Computed values

formula, space group, case, method, remark, result
beta-Ga₂O₃, -, "(Fe_Ga–In_Ga) defect complex, charge +1, spin 2, on the Ga site with 6 O at a mean 2.00 Å and the Ga site with 6 O at a mean 2.00 Å, about C1 symmetry, nucleus: Ga with 6 O at 1.91 to 2.13 Å, 3.03 Å from the atom with the most spin", r²SCAN on HSE06 geometries, the ground state is unsure, quadrupole coupling eQVzz/h of ⁶⁹Ga 12.8 MHz; net spin on the atom (in its Voronoi cell) 0.005 electrons
GaN, -, "(Ge_Ga–Mn_Ga) defect complex, charge +1, spin 2, about C1 symmetry, nucleus: Ga with 4 N at 1.94 to 1.97 Å, 3.18 Å from the atom with the most spin", HSE, -, quadrupole coupling eQVzz/h of ⁶⁹Ga 8.56 MHz; field-gradient asymmetry η 0.74; net spin on the atom (in its Voronoi cell) 0.010 electrons; net s spin on the atom (in its PAW sphere) 0.004 electrons; net p spin on the atom (in its PAW sphere) 0.008 electrons
InGaZnO₄, P2/m, "(Hf_In–Li_Zn) defect complex, Ga and Zn ordered in rows, charge +1, spin 1/2, on the In site with 6 O at a mean 2.19 Å, about C1 symmetry, nucleus: Ga with 5 O at 1.86 to 2.11 Å, 1.97 Å from the atom with the most spin, the lower in isotropic coupling's size of 2 such", PBEsol on HSE06 geometries, -, quadrupole coupling eQVzz/h of ⁶⁹Ga 15.2 MHz; net spin on the atom (in its Voronoi cell) -0.006 electrons
MgO, -, "(Ga_Mg–Hᵢ) defect complex, charge +1, spin 1/2, about C4v symmetry, nucleus: Ga with 1 H at 1.70 Å and 5 O at 1.85 to 2.12 Å, part of the defect, 1.7 Å from the atom with the most spin", r²SCAN on HSE06 geometries, this charge is never the stable one, quadrupole coupling eQVzz/h of ⁶⁹Ga -48.9 MHz; net spin on the atom (in its Voronoi cell) 0.204 electrons
rutile TiO2, P42/mnm, "Ga on Ti's site next to a vacancy of O, charge 0, spin 1/2, about C1 symmetry, nucleus: Ga with 5 O at 1.83 to 1.95 Å, part of the defect, 7.3 Å from the atom with the most spin", r²SCAN on HSE06 geometries, the defect's images may have set the spin's place, quadrupole coupling eQVzz/h of ⁶⁹Ga 14.0 MHz; net spin on the atom (in its Voronoi cell) 0.000 electrons
HfZrO4, Pc, "Ga on Hf's site next to W on Hf's site, polar orthorhombic phase, Hf and Zr in alternate (001) planes, charge -1, spin 1, about C1 symmetry, nucleus: Ga with 5 O at 1.94 to 2.09 Å, part of the defect, 3.65 Å from the atom with the most spin", HSE, -, quadrupole coupling eQVzz/h of ⁶⁹Ga 9.07 MHz; field-gradient asymmetry η 0.51; net spin on the atom (in its Voronoi cell) 0.006 electrons; net s spin on the atom (in its PAW sphere) 0.003 electrons; net p spin on the atom (in its PAW sphere) 0.002 electrons